Simulation summary

Q: What does DFT-LDA give for KTaO3 perovskite ((001) film at -3% biaxial strain, space group I4cm, pseudocubic axes a ≤ b, single domain at 0 K and fixed strain) (remark: the same calculation in r2SCAN+rVV10 missed its lab check; functionals give different space groups; the cell is polar, so this may be a frozen ferroelectric's response; r2SCAN+rVV10 missed a lab check of how strain shifts anatase's soft mode; the soft mode is very sensitive to the pseudopotentials)?
A: The field-induced polarization perpendicular to the film at 1 MV/cm, for the softer field polarity is 2.22 μC/cm2 and the stored energy density at an out-of-plane field of 1 MV/cm in the softer direction is 1.11 J/cm³.

Q: What does r2SCAN+rVV10 with PBEsol's Born charges and ε∞ give for SrTiO3 perovskite ((110) film at 0% biaxial strain, space group R3c, pseudocubic axes a ≤ b, single domain at 0 K and fixed strain) (remark: this method missed its lab check; functionals disagree on how polar it is; seems to include a switch that may be irreversible; the cell is polar, so this may be a frozen ferroelectric's response; its symmetry isn't settled; r2SCAN+rVV10 missed a lab check of how strain shifts anatase's soft mode; omits the quantum motion that keeps real SrTiO3 non-polar)?
A: The field-induced polarization perpendicular to the film at 1 MV/cm, for the softer field polarity is 36.46 μC/cm2 and the stored energy density at an out-of-plane field of 1 MV/cm in the softer direction is 4.92 J/cm³.